Ta20C16N4H (No. 1), without spin polarization by r2SCAN meta-GGA → density 14.33 g/cm³, cohesive energy 8.08 eV/atom, states at Fermi level 0.317 per eV per atom
MgAl2O4 (magnesium aluminium oxide) (No. 91) by r2SCAN meta-GGA → density 3.65 g/cm³, energy above competing phases 19 meV/atom, cohesive energy 6.13 eV/atom [experiment: MgAl2O4 (Fd-3m): cohesive energy = 6.101 eV per atom; MgAl2O4 (spinel): density = 3.56 g/cm³ (fused grain, 70.6% Al2O3, 28.8% MgO)]
Sb2Te3 (P21/c) by r2SCAN+rVV10 → density 6.15 g/cm³, energy above competing phases 43 meV/atom, cohesive energy 2.71 eV/atom [experiment: Sb2Te3 (R-3m): cohesive energy = 2.53 eV per atom (heats of formation); Sb2Te3 (trigonal, R-3m): density = 6.505 g/cm³]
ScHf6TaGe16 (C2) by DFT (PBEsol) → density 9.86 g/cm³, energy above competing phases 19 meV/atom, states at Fermi level 0.27 per eV per atom
Na3C2As (No. 156) by r2SCAN meta-GGA → density 2.49 g/cm³, energy above competing phases 64 meV/atom, cohesive energy 3.86 eV/atom, states at Fermi level 0.20 per eV per atom
ordered Hg0.6Zn0.4BeTe2 (No. 21) by r2SCAN meta-GGA → density 6.30 g/cm³, energy above competing phases 23 meV/atom, cohesive energy 2.68 eV/atom
LaPtCd2 (No. 63) by r2SCAN+rVV10 → density 10.12 g/cm³, energy above competing phases -26 meV/atom, cohesive energy 4.00 eV/atom, states at Fermi level 0.37 per eV per atom
Ho5Si2B8 (P4/mbm) by r2SCAN meta-GGA → density 7.73 g/cm³, energy above competing phases -24 meV/atom, states at Fermi level 0.27 per eV per atom